Simulation summary

Q: What does rSCAN give for Y4PdZn [P4/mmm]?
A: The electronic DOS in a window of about ±0.2 eV centered on the Fermi energy is 1.006 states/eV per atom.